Calculated properties

| Compound | Space group | Case | Functional | Result |
|---|---|---|---|---|
| Au3Sb2Sn | I4/mmm | substitutional gallium on the tin site, 1 in 5 | PBEsol+D3(BJ) | density of states within about 0.4 eV of the Fermi level 0.437 states/eV per atom |
| ordered Zr0.25Ti0.75Au | P4mm | - | r²SCAN | density of states within about 0.4 eV of the Fermi level 0.546 states/eV per atom |
| Ir2NbRh | P4/mmm | neutral antisite rhodium on the iridium sublattice, 32-atom cell | HSE06 | density of states within about 0.4 eV of the Fermi level 0.307 states/eV per atom |
| GaPtSc | P-6m2 | - | r²SCAN+SOC | density of states within about 0.4 eV of the Fermi level 0.534 states/eV per atom |
| Ba3Fe2LaO9 | P-3m1 | neutral antisite lanthanum on the barium sublattice (12-fold site), 30-atom cell | r²SCAN | density of states within about 0.4 eV of the Fermi level 0.123 states/eV per atom; spin polarisation near the Fermi level 98.99 %; net spin moment of the cell 15 μB; largest spin moment on one atom 3.165 μB |
| AgCo6Cu7 | Amm2 | substitutional platinum on the cobalt site (site 3 of 6), 16.7% Pt | LDA | density of states within about 0.4 eV of the Fermi level 0.800 states/eV per atom; spin polarisation near the Fermi level -46.12 %; net spin moment of the cell 7.447 μB; largest spin moment on one atom 1.534 μB |
| LaPd2Sb2 | Cmme | Y substituting for La, 1 in 6 | rev-vdW-DF2 | density of states within about 0.4 eV of the Fermi level 0.388 states/eV per atom |
| CSb2Sc2Y2 | I4/mmm | neutral antisite antimony on the yttrium sublattice, 35-atom cell | SOGGA | density of states within about 0.4 eV of the Fermi level 0.689 states/eV per atom |
| ordered InAs0.4Sb0.6 | C2/m | - | r²SCAN | density of states within about 0.4 eV of the Fermi level 0.475 states/eV per atom |
| AlB2-type B2Ti | - | - | vdW-DF-cx | density of states within about 0.4 eV of the Fermi level 0.140 states/eV per atom |
| BaCu2P2 | P4/nmm | neutral hydrogen in an interstitial position, 30-atom cell | r²SCAN+SOC | density of states within about 0.4 eV of the Fermi level 0.302 states/eV per atom |
| CaYTeSe | R3m | - | HSE06 | density of states within about 0.4 eV of the Fermi level 0.339 states/eV per atom |